aqueous cleavage of the Si-O bond of SiF3-OSi(CH3)3 (a cluster model of a silylated oxide or low-k film) by HF, with 3 extra explicit water molecules and 1 M etchant, via an associative route / r2SCAN-D4/SMD//B3LYP-D4 (remark: this method missed its lab check; the change with temperature is unreliable) / decadic logarithm of the Eyring–Polanyi rate per bond in s⁻¹ at 80 °C with etchant at 1 mol dm⁻³: 5.2
aqueous cleavage of the Si-H bond of Si(BH3⁻)(SiH3)(OH)-H (a cluster model of silicon with boron) by F⁻, with 3 extra explicit water molecules and 1 M etchant, via an associative route / DLPNO-CCSD(T)/CBS//B3LYP-D4 plus ωB97M-V/SMD solvation (remark: this method missed its lab check; the change with temperature is unreliable; continuum solvation is poor at so high a charge) / decadic logarithm of the Eyring–Polanyi rate per bond in s⁻¹ at 80 °C with etchant at 1 mol dm⁻³: -6.1
aqueous cleavage of the Si-As bond of SiH2(OH)-AsH2 (a cluster model of arsenic-doped silicon) by OH⁻, with 3 extra explicit water molecules and 1 M etchant, via an associative route / r2SCAN-D4/SMD//B3LYP-D4 (remark: this method missed its lab check; the change with temperature is unreliable) / decadic logarithm of the Eyring–Polanyi rate per bond in s⁻¹ at 80 °C with etchant at 1 mol dm⁻³: 4.7
NH₃-promoted Si–N hydrolysis of the silicon nitride model cluster Si(OH)₃-NHSiH₃ in water, with 3 extra explicit water molecules and 1 M etchant, via an associative route / PBE0-D3(BJ)/SMD//B3LYP-D4 (remark: this method missed its lab check; the change with temperature is unreliable; ωB97M-V's Si-N barriers are far below those from measured etch rates) / decadic logarithm of the Eyring–Polanyi rate per bond in s⁻¹ at 80 °C with etchant at 1 mol dm⁻³: 2.3
HF-induced splitting of Ti(OH)₃-OTi(OH)₃ (TiO₂ model cluster) at its Ti–O bond with H₃O⁺ as co-reactant under aqueous conditions, 3 additional explicit water molecules, 1 M preassociated etchant, incoming ligand binds to the metal first / r2SCAN-D4/SMD//B3LYP-D4 (remark: this method missed its lab check; the change with temperature is unreliable; the metal has fewer neighbors than in many solids, so may react far more easily than its film; the metal may hold too few waters; ωB97M-V's barriers on metals are below measured ones; forms with a further bridge, which can be much lower, were left out) / log10 of the Eyring rate constant per bond (s⁻¹) at 80 °C and 1 M preassociated etchant: 5.5
aqueous cleavage of the Si-O bond of Si(CH3)3-OSiH3 (a cluster model of a low-k organosilicate) by HO2⁻ (keeping its O-O bond), with 3 extra explicit water molecules and 1 M etchant, via an associative route / ωB97M-V/C-PCM//B3LYP-D4 (remark: this method missed its lab check; the change with temperature is unreliable) / decadic logarithm of the Eyring–Polanyi rate per bond in s⁻¹ at 80 °C with etchant at 1 mol dm⁻³: 2.3
the aqueous cleavage of the Si-O bond of Si(NH2)3-OSiH3 (a cluster model of silicon oxynitride) by OH⁻, 3 further explicit waters, etchant at 1 mol/L, associative path / LC-ωPBE-D3(BJ)/SMD//B3LYP-D4 (remark: this method missed its lab check; the change with temperature is unreliable) / decadic logarithm of the Eyring–Polanyi rate per bond in s⁻¹ at 80 °C with etchant at 1 mol dm⁻³: 0.4
wet chemical oxidation of the Si-Ge bond in SiGe (cluster model Si(GeH₃)(OH)₂-GeH₃) by aqueous H₂SO₅, 3 additional explicit water molecules, 1 M preassociated etchant, single-step oxidation / ωB97M-V/C-PCM//B3LYP-D4 (remark: this method missed its lab check; the change with temperature is unreliable; a structure keeps a stray imaginary mode; ωB97M-V's barriers for Ge and SiGe are far above those from measured etch rates) / log10 of the Eyring rate constant per bond (s⁻¹) at 80 °C and 1 M preassociated etchant: -4.5 / log10 of the Eyring rate constant per bond (s⁻¹) at 130 °C and 1 M preassociated etchant: -3.6
Ge–O bond cleavage in Ge(OH)F₂-OGe(OH)₃ (a cluster model of GeO₂) by HCl in aqueous solution, reactants plus 3 explicit H2O, preformed etchant complex conc. 1 M, associative mechanism / r2SCAN-D4/SMD//B3LYP-D4 (remark: this method missed its lab check; the change with temperature is unreliable) / log10 of the Eyring rate constant per bond (s⁻¹) at 80 °C and 1 M preassociated etchant: 8.9
the aqueous cleavage of the Si-O bond of Si(CH3)2(OH)-OSi(OH)3 (a cluster model of a low-k organosilicate) by H3PO4, 3 further explicit waters, etchant at 1 mol/L, direct path with no adduct / ωB97M-V/C-PCM//B3LYP-D4 (remark: this method missed its lab check; the change with temperature is unreliable) / decadic logarithm of the Eyring–Polanyi rate per bond in s⁻¹ at 80 °C with etchant at 1 mol dm⁻³: -3.0 / decadic logarithm of the Eyring–Polanyi rate per bond in s⁻¹ at 160 °C with etchant at 1 mol dm⁻³: -2.1
wet chemical oxidation of the Ge-Si bond in SiGe (cluster model Ge(OH)₃-SiH₃) by aqueous H₂O₂, explicit solvation by 3 extra waters, 1 molar etchant, oxidation in more than one elementary step / LC-ωPBE-D3(BJ)/SMD//B3LYP-D4 (remark: this method missed its lab check; the change with temperature is unreliable; ωB97M-V's barriers for Ge and SiGe are far above those from measured etch rates) / decadic logarithm of the Eyring–Polanyi rate per bond in s⁻¹ at 80 °C with etchant at 1 mol dm⁻³: -6.1
aqueous-phase hydrolysis of the Al-O linkage by H₃O⁺ in the Al(OH)₂(H₂O)-OAl(OH)₂(H₂O) cluster representing Al₂O₃, hydrolytic pathway, 1 M etchant, 3 added explicit waters / LC-ωPBE-D3(BJ)/SMD//B3LYP-D4 (remark: this method missed its lab check; the change with temperature is unreliable; the metal has fewer neighbors than in many solids, so may react far more easily than its film; the metal may hold too few waters; ωB97M-V's barriers on metals are below measured ones; forms with a further bridge, which can be much lower, were left out) / decadic logarithm of the Eyring–Polanyi rate per bond in s⁻¹ at 80 °C with etchant at 1 mol dm⁻³: 4.6 / decadic logarithm of the Eyring–Polanyi rate per bond in s⁻¹ at 160 °C with etchant at 1 mol dm⁻³: 5.8
aqueous cleavage of the Al-O bond of Al(OH)2(H2O)-OSi(OH)3 (a cluster model of a silicate of Al) by two HF, 3 additional explicit water molecules, 1 M preassociated etchant, incoming ligand binds to the metal first / r2SCAN-D4/SMD//B3LYP-D4 (remark: this method missed its lab check; the change with temperature is unreliable; the metal has fewer neighbors than in many solids, so may react far more easily than its film; the metal may hold too few waters; ωB97M-V's barriers on metals are below measured ones; forms with a further bridge, which can be much lower, were left out) / log10 of the Eyring rate constant per bond (s⁻¹) at 80 °C and 1 M preassociated etchant: 7.3
Si–O bond cleavage in Si(OSiH₃)F₂-OSiH₃ (a cluster model of SiO₂) by H₃PO₄ in aqueous solution, with 3 extra explicit water molecules and 1 M etchant, via an associative route / DLPNO-CCSD(T)/CBS//B3LYP-D4 plus ωB97M-V/SMD solvation (remark: this method missed its lab check; the change with temperature is unreliable) / decadic logarithm of the Eyring–Polanyi rate per bond in s⁻¹ at 80 °C with etchant at 1 mol dm⁻³: 0.4 / decadic logarithm of the Eyring–Polanyi rate per bond in s⁻¹ at 160 °C with etchant at 1 mol dm⁻³: 0.7
aqueous cleavage of the Si-F bond of Si(OSiH3)3-F (a cluster model of fluorinated SiO2) by water (helped by NH4⁺), with 3 extra explicit water molecules and 1 M etchant, via an associative route / r2SCAN-D4/SMD//B3LYP-D4 (remark: this method missed its lab check; the change with temperature is unreliable) / decadic logarithm of the Eyring–Polanyi rate per bond in s⁻¹ at 80 °C with etchant at 1 mol dm⁻³: 0.1
splitting of the Si–N linkage of Si(NH₂)₂(OH)-NHSiH₃ (a molecular model of silicon nitride) by a pair of HF molecules in aqueous media, reactants plus 3 explicit H2O, preformed etchant complex conc. 1 M, associative mechanism / PBE0-D3(BJ)/SMD//B3LYP-D4 (remark: this method missed its lab check; the change with temperature is unreliable; probably overstates the barrier, as another protonated group would leave first; ωB97M-V's Si-N barriers are far below those from measured etch rates) / log10 of the Eyring rate constant per bond (s⁻¹) at 80 °C and 1 M preassociated etchant: 5.5
the aqueous cleavage of the Si-O bond of SiF3-OSi(OH)3 (a cluster model of SiO2) by NH3, 3 further explicit waters, etchant at 1 mol/L, associative path / r2SCAN-D4/SMD//B3LYP-D4 (remark: this method missed its lab check; the change with temperature is unreliable) / decadic logarithm of the Eyring–Polanyi rate per bond in s⁻¹ at 80 °C with etchant at 1 mol dm⁻³: 2.2
aqueous-phase hydrolysis of the Ga-O linkage by H₃O⁺ in the Ga(OH)₂(H₂O)-OGa(OH)₂(H₂O) cluster representing Ga₂O₃, hydrolytic pathway, 1 M etchant, 3 added explicit waters / ωB97M-V/C-PCM//B3LYP-D4 (remark: this method missed its lab check; the change with temperature is unreliable; the metal has fewer neighbors than in many solids, so may react far more easily than its film; the metal may hold too few waters; ωB97M-V's barriers on metals are below measured ones; forms with a further bridge, which can be much lower, were left out) / decadic logarithm of the Eyring–Polanyi rate per bond in s⁻¹ at 80 °C with etchant at 1 mol dm⁻³: 8.4 / decadic logarithm of the Eyring–Polanyi rate per bond in s⁻¹ at 160 °C with etchant at 1 mol dm⁻³: 7.1
the aqueous cleavage of the Si-O bond of Si(OH)3-OB(OH)3⁻ (a cluster model of borosilicate glass) by water, 3 further explicit waters, in pure water, associative path / LC-ωPBE-D3(BJ)/SMD//B3LYP-D4 (remark: this method missed its lab check; the change with temperature is unreliable) / log10 of the Eyring rate constant per bond (s⁻¹) in pure water at 80 °C: -3.6 / log10 of the Eyring rate constant per bond (s⁻¹) in pure water at 160 °C: -2.6
silicon nitride Si-N hydrolysis (aqueous, H₂PO₄⁻-assisted, cluster model Si(NHSiH₃)₃-NH₂), with 3 extra explicit water molecules and 1 M etchant, via an associative route / LC-ωPBE-D3(BJ)/SMD//B3LYP-D4 (remark: this method missed its lab check; the change with temperature is unreliable; ωB97M-V's Si-N barriers are far below those from measured etch rates) / decadic logarithm of the Eyring–Polanyi rate per bond in s⁻¹ at 80 °C with etchant at 1 mol dm⁻³: 4.0 / decadic logarithm of the Eyring–Polanyi rate per bond in s⁻¹ at 160 °C with etchant at 1 mol dm⁻³: 4.6
aqueous oxidation of the Si-Si bond of Si(OH)-Si at a corner of a ten-atom cage cut from silicon and capped with H, as on a (111) face (a cluster model of silicon) by H2O2, explicit solvation by 3 extra waters, 1 molar etchant, oxidation in more than one elementary step / ωB97M-V/C-PCM//B3LYP-D4 (remark: this method missed its lab check; the change with temperature is unreliable) / decadic logarithm of the Eyring–Polanyi rate per bond in s⁻¹ at 80 °C with etchant at 1 mol dm⁻³: -3.6
reaction of HF₂⁻ with the cyclic Si(OH)₂O(SiH₂O) cluster in water (strained SiO₂ model, breaking the Si–O bond of Si(OH)₂-O), with 3 extra explicit water molecules and 1 M etchant, via an associative route / LC-ωPBE-D3(BJ)/SMD//B3LYP-D4 (remark: this method missed its lab check; the change with temperature is unreliable) / decadic logarithm of the Eyring–Polanyi rate per bond in s⁻¹ at 80 °C with etchant at 1 mol dm⁻³: 7.3
HF-promoted aqueous-phase hydrolysis of the Si-O linkage in the Si(OSiH₃)F₂-OSiH₃ cluster representing SiO₂, with 3 extra explicit water molecules and 1 M etchant, via an associative route / LC-ωPBE-D3(BJ)/SMD//B3LYP-D4 (remark: this method missed its lab check; the change with temperature is unreliable) / decadic logarithm of the Eyring–Polanyi rate per bond in s⁻¹ at 80 °C with etchant at 1 mol dm⁻³: 2.0
F⁻-induced Si–N bond scission in Si(NH₂)(OH)₂-NH₂ (a cluster representing silicon nitride) in water, with 3 extra explicit water molecules and 1 M etchant, via an associative route / LC-ωPBE-D3(BJ)/SMD//B3LYP-D4 (remark: this method missed its lab check; the change with temperature is unreliable; ωB97M-V's Si-N barriers are far below those from measured etch rates) / decadic logarithm of the Eyring–Polanyi rate per bond in s⁻¹ at 80 °C with etchant at 1 mol dm⁻³: 1.3